crystal	space group	functional	result
Ru3Rh5	#25	r²SCAN	ρ_calc 12.44 g/cm³; decomposition energy ΔE_d (compound minus competing phases) 19 meV per atom; cohesive energy (E_coh) 5.73 eV/atom; density of states at the Fermi level 1.12 per eV per atom
Hf3Al3N	Fd-3m	r²SCAN	ρ_calc 9.41 g/cm³; decomposition energy ΔE_d (compound minus competing phases) 37 meV per atom; cohesive energy (E_coh) 5.82 eV/atom; density of states at the Fermi level 0.41 per eV per atom
Cd2In2O5	#160	r²SCAN	ρ_calc 6.72 g/cm³; decomposition energy ΔE_d (compound minus competing phases) 104 meV per atom; cohesive energy (E_coh) 3.85 eV/atom
LiSr3Ti5Ta3O21	#36	r²SCAN	ρ_calc 5.72 g/cm³; decomposition energy ΔE_d (compound minus competing phases) 27 meV per atom; cohesive energy (E_coh) 6.73 eV/atom